formula  space group  functional  formation energy [eV per atom]  lab value
Be2C  Fm-3m  PET-OMATPES (a learned potential that was trained on r2SCAN), at its own relaxed structure and not DFT's  -0.3  formation enthalpy -117.2 kJ/mol, or -0.4049 eV/atom (298 K)